First-principles data

- AgCuHgGeS4 (I-4): r2SCAN meta-GGA nearest-neighbour bond length d(Ge–S) 2.25 Å, nearest-neighbour bond length d(Cu–S) 2.29 Å, nearest-neighbour bond length d(Ag–S) 2.53 Å, nearest-neighbour bond length d(Hg–S) 2.59 Å